hydrogen-free a-SiOC containing 9 at.% carbon (Si42C10O64 cell), reaction Si-C + HCl → Si-Cl + H-C of one molecule with one Si-C bond, at one 1.89 Å bond picked as typical, with the attacked Si bonded to 3 O and 1 C, and the leaving C to 4 Si at angles of 107°, 114° and 117° to the bond
functional: r2SCAN+rVV10
remark: the glass is a bond-switching model
ZPE correction to the energy of the reactant complex (relative to the isolated molecule and pristine glass): 0.08 eV
ZPE correction to the reaction energy (from the gas-phase molecule and pristine glass): 0.17 eV

aqueous [Co(C3H4N2)2(OH)(H2O)2]⁺, trigonal bipyramidal, quartet, ligand bound by 2 ring N, protonated at ring N ×2; ligand, in any protonation state: imidazole
functional: ωB97M-V/SMD//B3LYP-D4 with no outer waters
E(HOMO): -9.250 eV
energy of the lowest unoccupied molecular orbital (which may be diffuse): 0.716 eV
gas-to-solution transfer energy (continuum solvent model): -291.0 kJ mol⁻¹
dipole moment μ about the centre of mass: 8.26 D

SiOₓ (amorphous, x = 1.5, cell formula Si44O66), reaction Si-O + NH3 → Si-NH2 + H-O of one molecule with one Si-O bond, lowest found in a search over such bonds
functional: PBE0-D3(BJ) on r2SCAN+rVV10 geometries
remark: the same calculation in r2SCAN+rVV10 missed its lab check on reaction energies; the glass is a bond-switching model
reaction energy ΔE referenced to the isolated molecule and the bare glass, negative if favorable: 0.02 eV

Ni2Si (Pnma), W migration by the vacancy mechanism, on Ni's site, paired with a vacancy of Ni, axes b < a < c
functional: optB86b-vdW on r2SCAN geometries
remark: not checked against measurements; activation energies built on it missed their lab check
energy barrier for migration parallel to [010]: 1.77 eV
upper-bound activation energy for migration in three dimensions: 2.37 eV
highest saddle-point energy for solute jumps, relative to the most stable solute–vacancy pair: 1.69 eV

the reaction C2H2* → CHC* + H* on Co/Si-terminated CoSi2(110)
functional: r2SCAN+rVV10//rev-vdW-DF2
remark: the same calculation in rev-vdW-DF2 missed its lab check
forward activation barrier from the adsorbed reactant: 1.92 eV
E_TS relative to the gas-phase reactant: -1.11 eV

GeH(SiH3)(OH)-SiH3 + OH⁻ + N(CH3)4⁺ reaction (aqueous, Ge-Si cleavage, SiGe cluster model), 3 further explicit waters, etchant at 1 mol/L, its parts already together, an alternative to the lowest path found, associative path
functional: LC-ωPBE-D3(BJ)/SMD//B3LYP-D4
remark: this method missed its lab check; the vibrations don't confirm a saddle; ωB97M-V's barriers for Ge and SiGe are far above those from measured etch rates
free energy of activation ΔG_act (25 °C, max. rise from reactants or any prior minimum): 94.2 kJ mol⁻¹

amorphous In-Ga-Zn oxide (In:Ga:Zn = 2:1:3), O atom (neighbours Zn at 2.01 Å (which has 4 O), Zn at 2.04 Å (5 O), In at 2.12 Å (5 O), In at 2.15 Å (5 O); 2.12 Å from the defect) at an O vacancy (charge +2; the missing O was bonded to 1 In, 1 Ga and 2 Zn; nearest metals Zn at 1.8 Å, In at 2.1 Å, Zn at 2.5 Å, Ga at 2.7 Å and Zn at 3.1 Å)
functional: r2SCAN with half a core hole
remark: such values missed their lab check; a learned potential made the glass; includes a lasting rearrangement of the glass
O K-edge onset energy relative to that of the same atom in the defect-free cell: 0.15 eV
O K-edge absorption centroid shift relative to the same atom without the defect: 0.49 eV

bare RuAl(110), ordered monolayer of the carboxylic acid C13H23F3O2 (R-COOH → RCOO* + ½ H2, R = 12,12,12-trifluorododecyl)
functional: r2SCAN+rVV10 on rev-vdW-DF2 geometries
remark: not checked against measurements; r2SCAN+rVV10's magnetism here may be an artefact; a small difference, which magnifies errors
reaction energy ΔE_r per molecule inserted into the monolayer (from 3.19 to 3.99 molecules/nm², negative if downhill): -2.4 eV

Co (Fm-3m), (301) surface, unreconstructed, vicinal to (100)
functional: r2SCAN+rVV10 on rescaled PBEsol geometries
remark: not checked against measurements; a single point with large forces left, so relaxing it would change the energy
surface energy: 3.15 J/m^2
observed: Co (Fm-3m): mean surface energy = 2.282 J/m² (high temperature, near melting point)

β-Si3N4(0001) with surface densities of 6.0 nm⁻² for NH2 and 6.0 nm⁻² for NH, band of the Si-N stretch of NH2 bonded to Si (mixed with the motion of the slab's own bonds; rock of NH2 bonded to Si; 7 modes per cell) at the reacting site after the step N-MoF5* + NH3 → N-MoF4(NH2)* + HF (earlier: MoF6 binds at N-H and loses F as HF; one surface proton had also moved), 1.5 nm² cell
functional: PBEsol
remark: the product may have lower forms
average length of the stretching bonds: 1.717 Å

elementary step CH3C(CH2)NCHCHNC(CH3)CH3* + * → CH3C(CH3)NCHCHN* + CH3CCH2* on Al-terminated NiAl(100)
functional: optB88-vdW//rev-vdW-DF2
remark: not checked against measurements
ΔE of reaction with adsorbates at infinite separation: -0.02 eV

indium(III) phosphide (InP) (F-43m), In-site Ti in the core of the 90° In-core Shockley partial, Burgers vector 1/6⟨112⟩, line along ⟨110⟩, glide plane (111), core structure: glide set, with the double-period reconstruction, one defect per 16.7 Å of line
functional: HSE06 on r2SCAN geometries
remark: the same calculation in r2SCAN missed its lab check in Si; includes the potential of a charged line, which depends on the cell
E_b to the dislocation, attraction positive, E_F − E_VBM = 64% of E_g, q = +1 at the core and 0 in the bulk: 0.36 eV
defect–dislocation binding energy for q = +1, positive for attraction: 0.64 eV